First-principles data

formula & system & theory & remark & ΔEa,app (covered − clean), with gas-phase reference states [eV] \\
\hline
reaction Ru(dmbd)(CO)3* + O* → Ru(CO)3* + CH3C(CH2)C(CH2)(CH3)O* on Ru(0001) precovered with 7.5 O per nm² & 1.59 nm² cell, dmbd: 2,3-dimethylbutadiene & rev-vdW-DF2 & this method missed its lab check on clean surfaces' barriers; the barrier may be too high, as the path starts above the reactants' lowest state; only an estimate, as no saddle converged; the clean surface's cell may differ in width; the clean surface's value is doubtful & 2.51 \\
dissociation of adsorbed MoOCl4 into adsorbed MoOCl3 and Cl on CH3-precovered Mo(110) (7.1 CH3 per nm²) & 1.12 nm² surface supercell & r2SCAN+rVV10//rev-vdW-DF2 & the same calculation in rev-vdW-DF2 missed its lab check on clean surfaces' barriers; the barrier may be too high, as the path starts above the reactants' lowest state; the layer rearranges into a higher form than its reference, and a lower one may exist; the clean surface's value is doubtful & 3.90 \\